Computed values

Within LDA on r2SCAN+rVV10 geometries, a shorted capacitor of wurtzite AlN (0001) between Pt(111) electrodes (8 cation planes thick, fcc Pt strained to fit the film, single domain, with 1/3 F added for each outermost cation at its top interface) (remark: not checked against measurements; an electrode reconstructed; an interface reacted; such voltages were far off in lab checks, mostly with the wrong sign) is found to have a built-in voltage V_bi (top minus bottom electron barrier, D = 0) of -0.49 V.
Within r2SCAN+rVV10, a shorted capacitor of polar (Pca21) Hf0.5Zr0.5O2 (001) on Ti-ended TiN(111) and under RuAl(110) (8 cation planes thick, ordered alloy, rock-salt TiN and CsCl-type RuAl strained to fit the film, abrupt single-domain model, polarization counted from cubic fluorite) (remark: not checked against measurements; such voltages were far off in lab checks, mostly with the wrong sign) is found to have a built-in voltage V_bi (top minus bottom electron barrier, D = 0) of 1.01 V.
Within RPBE on r2SCAN+rVV10 geometries, a shorted capacitor of wurtzite Al0.67Sc0.33N (0001) between Mo(110) electrodes (8 cation planes thick, ordered alloy with zigzag chains of the rarer cation, bcc Mo strained to fit the film, single domain, with Ti in place of the metal of the electrode's first plane at its top interface) (remark: not checked against measurements; an interface reacted; such voltages were far off in lab checks, mostly with the wrong sign) is found to have a built-in voltage V_bi (top minus bottom electron barrier, D = 0) of -0.52 V.
(001)-oriented polar orthorhombic Hf0.5Zr0.5O2 (space group Pca2_1) between short-circuited (110)-oriented molybdenum electrodes (8 cation planes thick, ordered alloy, bcc Mo strained to fit the film, abrupt single-domain model, polarization counted from cubic fluorite, with 1 O added for each outermost cation at its top interface) was studied in PBEsol on r2SCAN+rVV10 geometries (remark: not checked against measurements; such voltages were far off in lab checks, mostly with the wrong sign), where its built-in voltage V_bi (top minus bottom electron barrier, D = 0) equals 0.18 V.